We ran DFT-r2SCAN on LaCuAl3 in I4mm and found that its occupation n_3p per Al atom is 2.2 and its barycentre of the filled part of the Al 3p band referenced to the Fermi energy is -2.92 eV. We ran DFT-r2SCAN on Ti$_3$Ta in Imm2 and found that its maximum local spin magnetic moment μ$_{spin}$ within a sphere is 0.40 μB. We ran DFT-r2SCAN on copper indium oxide in I$\bar{4}$2d and found that its shortest Cu–O bond length is 2.08 Å and its shortest In–O bond length is 2.08 Å. We ran DFT-r2SCAN on YSc$_2$ZrO in P4/mmm and found that its occupation n_2p per O atom is 5.0 and its barycentre of the filled part of the O 2p band referenced to the Fermi energy is -5.92 eV. When C$_7$H$_5$Cl$_2$N$_3$ in P$\bar{1}$ is calculated with r2SCAN+rVV10, the shortest H–N bond length is 1.02 Å, the shortest C–H bond length is 1.07 Å, the NN C–C separation is 1.20 Å, the shortest C–N bond length is 1.31 Å and the shortest C–Cl bond length is 1.73 Å. When CrNi$_{12}$Sb$_3$ in P4/mmm is calculated with DFT-r2SCAN, the zz component of the Cr electric-field-gradient tensor in its principal axis system is 0.95 ×10²¹ V/m², the η$_Q$(Cr) is 0.00, the magnitude of the Cr quadrupole coupling constant is 3.45 MHz and the highest NQR transition frequency for Cr is 1.73 MHz. When KV$_2$SbO$_8$ in Pnma is calculated with DFT-r2SCAN, the ⟨q$_{Bader}$⟩(K) is 0.90 e, the ⟨q$_{Bader}$⟩(V) is 2.28 e, the ⟨q$_{Bader}$⟩(Sb) is 3.19 e and the ⟨q$_{Bader}$⟩(O) is -1.08 e. We ran r2SCAN+U on TlPu$_2$Cl$_6$ in C2/m and found that its E$_{hull}$ is 57 meV atom⁻¹ and its mass density is 4.82 g/cm3. We ran r2SCAN+rVV10 on Rb$_2$YBiTe$_4$ in P2/m and found that its E$_{hull}$ is 3 meV atom⁻¹, its E$_{coh}$ is 3.51 eV/atom, its mass density is 5.41 g/cm3 and its formation energy with SOC is -1.153 eV/atom. When Sc$_9$Sn$_3$N$_2$ in P$\bar{3}$m1 is calculated with DFT-r2SCAN, the Bader volume averaged over Sc sites is 13.3 Å3, the Bader volume averaged over Sn sites is 39.3 Å3 and the Bader volume averaged over N sites is 14.8 Å3. We ran DFT-r2SCAN on KPtAgH$_6$ in P312 and found that its non-SOC r2SCAN band gap is 2.27 eV. When MgAgAuIn in F$\bar{4}$3m is calculated with DFT-r2SCAN, the colour parameter L* is 87, the colour parameter a* is 0.00, the CIELAB b* (+ yellow, − blue) is -6 and the C*$_{ab}$ is 6. When Na$_2$MnHf$_2$Se$_6$ in C2/m is calculated with r2SCAN+rVV10, the electron effective mass is 0.75 m_0. When C$_6$H$_{14}$O$_9$ in C2/c is calculated with r2SCAN+rVV10, the electron effective mass for density of states calculations is 9.3 m_0, the effective conduction band density of states (300 K) is 7.1e+20 cm⁻³, the splitting between the lowest and second-lowest conduction bands is 0.00 eV, the hole effective mass is 6.2 m_0, the density of states effective mass of holes is 5.5 m_0 and the effective density of states for holes at T = 300 K is 3.3e+20 cm⁻³. When La$_3$AlSe$_6$ in Cmc2$_1$ is calculated with r2SCAN+rVV10, the energy offset between the first and second valence bands is 0.05 eV. We ran DFT-r2SCAN on Nb$_4$Ni$_2$N in Fd$\bar{3}$m and found that its shear elastic modulus is 112 GPa, its E is 290 GPa, its transverse contraction ratio is 0.29, its mass density is 8.59 g/cm3, its modulus of hydrostatic compression is 233 GPa and its elastic anisotropy (universal index) is 0.00. When C2H4NaO6P in P2/c is calculated with r2SCAN+rVV10, the band gap pressure coefficient is 6.1 meV/GPa, the computed volumetric deformation potential of the energy gap is -0.14 eV, the computed volume deformation potential of the minimum direct band gap is -0.02 eV and the modulus of hydrostatic compression is 23.6 GPa. When Sr$_2$AuZn$_3$ in Fmmm is calculated with DFT-r2SCAN, the stiffness matrix element C$_{11}$ is 47.5 GPa, the stiffness matrix element C$_{12}$ is 29.9 GPa, the stiffness matrix element C$_{13}$ is 31.1 GPa, the stiffness matrix element C$_{22}$ is 78.0 GPa, the stiffness matrix element C$_{23}$ is 47.8 GPa and the stiffness matrix element C$_{33}$ is 77.8 GPa. When Hf$_2$WNi in P4/mmm is calculated with DFT-r2SCAN, the Bader volume averaged over Hf sites is 14.2 Å3, the Bader volume averaged over W sites is 22.1 Å3 and the Bader volume averaged over Ni sites is 17.9 Å3. When digenite (Cu$_9$S$_5$) is calculated with DFT-r2SCAN, the real part of the dielectric function at 633 nm is 11 and the imaginary part of the dielectric function at 633 nm is 5.0. We ran DFT-r2SCAN on Sr$_5$Zn$_3$ in P4/mmm and found that its volume-specific absorption cross-section σ$_{abs}$/V of a small sphere in H₂O (400–700 nm) is 49 μm²/μm³ and its volume-specific absorption cross-section σ$_{abs}$/V of a small sphere in H₂O (700–1350 nm) is 7.2 μm²/μm³. We ran r2SCAN+rVV10 on zinc-blende mercury selenide and found that its colour parameter L* is 65, its colour parameter a* is -5, its CIELAB b* (+ yellow, − blue) is 3 and its C*$_{ab}$ is 6. When Hg(HF$_2$)$_2$ in Fddd is calculated with DFT-r2SCAN, the ⟨q$_{Bader}$⟩(Hg) is 1.44 e, the ⟨q$_{Bader}$⟩(H) is 0.74 e and the ⟨q$_{Bader}$⟩(F) is -0.73 e. When Ce2AsON in P3m1 is calculated with DFT-r2SCAN, the electron effective mass is 8.10 m_0.